At the harmonic transition-state theory on RPBE//rev-vdW-DF2 level, MoCl₅* + SiI₃* → MoCl₄* + SiClI₃* on tetragonal MoSi₂(112) (Si termination) (remark: close to its periodic image, so may depend on the cell's size; a much lower path may exist; only an estimate, as no saddle converged; further bonds break past the saddle) shows a 200 °C forward rate constant per site at unit coverages, log10(k/s⁻¹) of -7.5, a 300 °C forward rate constant per site at unit coverages, log10(k/s⁻¹) of -4.1 and a 400 °C forward rate constant per site at unit coverages, log10(k/s⁻¹) of -1.8.
According to HSE06 ΔSCF on r2SCAN geometries, a Ga atom (neighbours O at 1.82, 1.83, 1.88 and 1.96 Å; nearest metal Ga at 3.16 Å; 2.49 Å from the defect) at interstitial H (charge +1; as a hydroxyl; nearest metals Ga at 2.5 Å, Ga at 2.7 Å, Ga at 2.8 Å, Ga at 2.8 Å and Ga at 2.8 Å) in amorphous form of Ga₂O₃ (remark: not checked against measurements; a learned potential made the glass; without the cell's charged background, about 0.2 eV higher per unit of positive charge) has a XPS chemical shift ΔEb of the Ga 2p level relative to its mean in the defect-free film of 0.54 eV.
At the RPBE level, the Ru(Sc) defect in L12 ScAl₃ (remark: not checked against measurements) shows a defect relaxation volume of -6.0 Å3, a min. slope of formation energy vs. (001) in-plane biaxial tensile strain across orientational variants of the defect of 28 meV/%, a maximum dE_f/dε over defect orientations for biaxial tensile strain in the (001) plane of 88 meV/%, a lowest slope of formation energy vs. tensile strain among defect orientations, uniaxial stress along [100] of -13 meV/% and a highest slope of formation energy vs. tensile strain among defect orientations, uniaxial stress along [100] of 36 meV/%.
At the rev-vdW-DF2 level, AlH2(iPr-amd) adsorbed on Al/Co-terminated CoAl(110) (iPr-amd: N,N'-diisopropylacetamidinate) shows a ZPE change on adsorption of -0.01 eV, a net atoms-in-molecules (AIM) charge of the adsorbate of 0.42 e, an adsorbate-induced work function change, one adsorbate per 1.6 nm² of -1.20 eV and a largest harmonic frequency of the adsorbed species of 3068 1/cm.
At the r2SCAN+rVV10 level, the reaction SiH2Cl2(g) → SiHCl2* + H* (dissociative adsorption) at the two atoms of the upper terrace's last dimer (bare Si and bare Si) on clean Si(001)-(2×1) with rebonded SB steps (4.73 nm² supercell) (remark: not checked against measurements; the steps were kept buckled, though a level form with spins is lower in some methods) shows a reactant adsorption energy (negative if bound) of -0.50 eV and an overall reaction energy, from the separated reactants to the product of -2.22 eV.
At the HSE06 on r2SCAN geometries level, a Ga atom (bonded to 5 O; 3.82 Å from the defect) at an O vacancy holding two H (charge 0; as two H on metals; the missing O was bonded to 3 In; nearest metals In at 2.0 Å, In at 2.2 Å, In at 2.5 Å, Zn at 2.6 Å and In at 3.6 Å) in amorphous multicomponent oxide with In, Ga and Zn cations in a mole ratio of 3:1:1 (remark: such values missed their lab check; a learned potential made the glass) shows a ⁷¹Ga quadrupolar coupling constant C_Q of 18.0 MHz.
According to r2SCAN+rVV10//rev-vdW-DF2, SiH₃/Ru(0001) with 1.9 acac nm⁻² preadsorbed (1.59 nm² cell, acac: acetylacetonate) (remark: the same calculation in rev-vdW-DF2 missed its lab check on clean surfaces; a bond is so stretched that an adsorbate may be little more than its pieces) has a formation energy ΔEf with respect to gaseous SiH₄ and H₂ of -2.74 eV.
At the transition-state theory on rev-vdW-DF2//r2SCAN+rVV10 level, the reaction C5H13O2Si* → C3H7* + C2H6O2Si* at a full inhibitor layer of trimethoxy(propyl)silane (bound by Si(nPr)(OMe)3 → SiC5H13O2* + CH3O*; 1.7 per nm²) on TiN (100), bare (surface cell area 1.78 nm²) (remark: r2SCAN+rVV10 missed its lab check on layers' densities and losses; an unconfirmed saddle; the product can fall back, so it assumes a further step that takes 1 s; the products may lie far above their lowest places; the saddle may be that of another motion; with estimated vibrations) shows a lg(r_net / s⁻¹) per site, competing pathways excluded, T = 150 °C of -18.1, a lg(r_net / s⁻¹) per site, competing pathways excluded, T = 250 °C of -14.7, a lg(r_net / s⁻¹) per site, competing pathways excluded, T = 350 °C of -12.3 and a lg(r_net / s⁻¹) per site, competing pathways excluded, T = 450 °C of -10.6.
At the ωB97M-V//r2SCAN+rVV10 level, SiH₄ on fluorinated alpha-Al₂O₃(0001) with 15.3 bridge-bonded F per nm² (adsorbed without dissociation, 0.73/nm²) (remark: not checked against measurements) shows an energy of adsorption, negative when adsorption is favorable of -0.18 eV.
At the HSE06 on r2SCAN geometries level, an In atom (neighbours O at 2.12, 2.16, 2.18, 2.19, 2.19 and 2.51 Å; nearest metal Zn at 2.99 Å; 3.95 Å from the defect) at an O vacancy holding one H (charge 0; as H on metal; the missing O was bonded to 2 In and 1 Ga; nearest metals Ga at 1.6 Å, In at 1.8 Å, In at 3.2 Å, Ga at 3.2 Å and Zn at 3.5 Å) in amorphous multicomponent oxide with In, Ga and Zn cations in a mole ratio of 2:1:2 (remark: a learned potential made the glass; this form is never the stable one in HSE06) shows a s-projected atomic spin population (PAW sphere) of -0.001 electrons, a p-electron spin moment of the atom within its PAW sphere of -0.001 electrons and a local d spin magnetization in the PAW sphere of 0.000 electrons.
At the HSE06 (partly with r2SCAN force constants) + T-matrix and Boltzmann transport level, the Bᵢ defect in diamond (C) (charge state +1, free-carrier scattering neglected, defect concentration 1 × 10²⁰ cm⁻³, T = 300 K, RTA) (remark: the same calculation in r2SCAN missed its lab check on dopants that give free carriers; from a small supercell, whose images affect the defect strongly) shows a cut-off frequency below which phonon modes account for 50% of the lattice heat conduction of 3.8 THz and a cutoff phonon mean free path for 50% accumulation of κ_lat of 2100 nm.
According to harmonic transition-state theory on optB88-vdW//rev-vdW-DF2, the conversion of adsorbed TiCl₄ and adsorbed AlH₂ into adsorbed AlH₂Cl and adsorbed TiCl₃ on Al-terminated Al₃Ti(110) (remark: the same calculation in rev-vdW-DF2 missed its lab check on barriers) has a 200 °C forward rate constant per site at unit coverages, log10(k/s⁻¹) of 9.1, a 300 °C forward rate constant per site at unit coverages, log10(k/s⁻¹) of 9.8, a 400 °C forward rate constant per site at unit coverages, log10(k/s⁻¹) of 10.3 and a log10 of the backward rate constant in site⁻¹ s⁻¹ at 300 °C and unit coverages of 10.2.